Computed values

formula & symmetry & system & functional & remark & result \\
\hline
an isolated pair of neutral Ca and Y atoms & - & lowest electronic state found, spin-unrestricted & scalar-relativistic MP2 & less sure, as one determinant describes the pair poorly; unlike r2SCAN's & Nα − Nβ at R = 2.2 Å 1; Nα − Nβ at R = 2.4 Å 1 \\
CoSi2 & Fm-3m & free-standing 0.71 nm thick (100) film, 5 atomic layers, both faces Si-terminated, with 7.1 F atoms/nm² adsorbed in an ordered layer on the top face, 300 K, current along [001] & RPBE on rescaled r²SCAN geometries & not checked against measurements & width-normalised Sharvin conductance GSh/W 7.16 G₀/nm; ballistic electrical conductance divided by cross-section area 0.773 ×10¹⁵ S/m²; ballistic G/A as a fraction of the bulk value 0.982; conductivity ratio σ/σ_bulk assuming equal, constant relaxation times 0.677; ballistic conductance normalized to the clean-film value in the same crystallographic direction 1.04 \\
ZrO₂ (amorphous) & - & one H2 molecule, at the bottleneck of one simulation cell, within a ring of 4 Zr and 4 O, centered 0.64 Å from the nearest atom of the unperturbed glass, shortest contact H···O 1.90 Å & r²SCAN+rVV10 & not checked against measurements; a learned potential made the glass; bonds of the glass change; for the intact gas, which may also react with the glass & activation energy for permeation, from the gas phase to the top of the easiest path through the glass 1.84 eV; diffusion activation energy ED (maximum along the most favourable pathway through the glass, measured from the most stable site) 1.60 eV; permeation-barrier zero-point correction ΔE_ZPE 0.20 eV \\
amorphous In-Ga-Zn oxide (In:Ga:Zn = 2:1:1) & - & O atom (bonded to 1 In, 1 Ga and 1 Zn at 1.94 to 2.10 Å), defect-free, quenched sample 1 & DFT (r2SCAN) & such values missed their lab check; a learned potential made the glass & electric quadrupole coupling constant C_Q of the O-17 nucleus -2.39 MHz; ηQ 0.86 \\
4H-SiC(0001) surface with one OH bonded to each topmost Si atom & - & Cl atom (in Cl3Hf; bonded to Hf; one of 3 alike) of the adsorbed product of the step O-H* + HfCl4 → O-HfCl3* + HCl, adsorbate coverage of 1.02 per nm² & HSE06 ΔSCF on r²SCAN+rVV10 geometries & not checked against measurements; an idealized termination; the product may have lower forms & ΔBE(Cl 2p3/2) vs. Cl bonded to Hf in HfCl₄(g) -2.86 eV \\
amorphous In-Ga-Zn oxide (In:Ga:Zn = 4:2:3) & - & In atom (bonded to 6 O; 3.67 Å from the defect) at an O vacancy holding one H (charge +1; as H on metal; the missing O was bonded to 3 In and 1 Zn; nearest metals In at 2.1 Å, In at 2.3 Å, Zn at 2.4 Å, In at 2.7 Å and Zn at 3.1 Å) & HSE06 on r²SCAN geometries & such values missed their lab check, which had only other elements; a learned potential made the glass & ¹¹⁵In nuclear quadrupole coupling constant (C_Q) -121 MHz \\
the reaction MoO(NH3)Cl3* → MoO(NH2)Cl3* + H* on Mo/N-terminated β-Mo2N(001) & - & - & harmonic transition-state theory on r²SCAN+rVV10//rev-vdW-DF2 & the same calculation in rev-vdW-DF2 missed its lab check on barriers & log10 of the rate constant of the forward reaction in s⁻¹ at 200 °C -1.9; log10 of the rate constant of the forward reaction in s⁻¹ at 300 °C 0.6; log10 of the rate constant of the forward reaction in s⁻¹ at 400 °C 2.4; log10 of the reverse rate coefficient in s⁻¹ per surface site at 300 °C, for unit coverages of the reacting species -1.3 \\
polar orthorhombic Hf₀.₇₅Zr₀.₂₅O₂ (space group 29) with cation-site Sc at 6.25% and compensating O vacancies on 1.56% of the O sublattice & - & at zero stress, single quasirandom Hf₂₃Zr₇Sc₂O₆₃ supercell without domain walls, tensor axes: 1 long axis, 3 along P (P = 0 in fluorite) & r²SCAN+rVV10 & - & clamped-ion piezoelectric constant e33 0.60 C m⁻²; internal-strain part of the piezoelectric stress constant e33 -1.87 C m⁻²; clamped-ion elastic modulus C33 442 GPa \\
thermal ALD of IrSi on Si-terminated IrSi(011) (axes b < a < c) from Ir(CH2CHCH2)3, then SiH2Cl2 & - & doses: 10 Pa for 2 s then 100 Pa for 10 s, with 5 s purges & a mean-field microkinetic model on rev-vdW-DF2 (worse than guessing on published processes) & this model missed its lab check; growth from the precursor alone may be false; the model has no sink for the precursor's carbon, so any that stays limits growth; no growth of IrSi, with solid C favoured; that may be false, as this functional puts deposition too far uphill & net GPC (Ir, 100 °C) 0.00 atoms/nm²; net GPC (Si, 100 °C) 0.00 atoms/nm² \\
amorphous phase of In-Ga-Zn-O with 3:1:2 cation stoichiometry & - & Zn atom (bonded to 4 O at 1.91 to 2.09 Å), defect-free quenched configuration #4 & HSE06 on r²SCAN geometries & such values missed their lab check; a learned potential made the glass; the sign means little, as η is near 1 & C_Q(⁶⁷Zn) -23.6 MHz \\
zinc-blende BN & - & C_B defect, charge +1, atom: C with 4 N at 1.51 Å, part of the defect & r²SCAN ΔSCF & such values missed their lab check & C 1s binding energy minus that of carbon substituting for nitrogen in charge state -1 9.69 eV; C 1s BE shift due to initial-state effects, relative to the C-on-N defect at q = -1 9.95 eV; final-state component of the C 1s CLS (vs. C_N with q = -1) -0.26 eV \\
aqueous oxidation of the Si-B bond of SiH2(OH)-BH3⁻ (a cluster model of boron-doped silicon) by HO2⁻ & - & one-step oxidation, [etchant] = 1 M, 3 extra explicit H2O & DLPNO-CCSD(T)/CBS//B3LYP-D4 plus ωB97M-V/SMD solvation & this method missed its lab check; the change with temperature is unreliable; continuum solvation is poor at so high a charge & common logarithm of the transition-state theory (TST) rate per bond per second in 1 molar etchant at 80 °C 0.2 \\
amorphous Ta2O5 with 4.7 OH per nm² & - & butanethiol adsorbed, 1.27 nm² cell & rev-vdW-DF2//r²SCAN+rVV10 & not checked against measurements; one patch of a glass that a learned potential made; the slab has a lower form & ΔE_ads for the molecularly adsorbed state (negative = stable) -1.14 eV \\
amorphous In-Zn-O with In:Zn = 5:1 & - & In atom (bonded to 5 O at 2.11 to 2.17 Å), defect-free quenched configuration #2 & r²SCAN with semicore states & such values missed their lab check, which had only other elements; a learned potential made the glass & ¹¹⁵In nuclear quadrupole coupling constant (C_Q) -185 MHz \\
decomposition of the PF adsorbate to F and P adatoms on mixed Co/Si-terminated CoSi(100) & - & - & RPBE//rev-vdW-DF2 & - & energy barrier for the surface reaction from the adsorbed initial state 0.31 eV \\
bare Mo(110) versus amorphous Si3N4 with 4.3 NH2 and 4.3 NH per nm² & - & initial uptake of bis(acetylacetonato)dioxomolybdenum after the inhibitor acetic acid (100 Pa; a full layer wherever it stays), precursor at 10 Pa & transition-state theory on rev-vdW-DF2//r²SCAN+rVV10 (no better than guessing on published processes) & this method missed its lab check on sticking probabilities; first steps on ideal surfaces, not a film's selectivity; one patch of a glass that a learned potential made; the slab has a lower form; this approach missed its lab check on selectivity; uptake on Si3N4 is rough & log10 of the relative uptake rate on Mo(110) versus Si₃N₄ at 150 °C 22.3 \\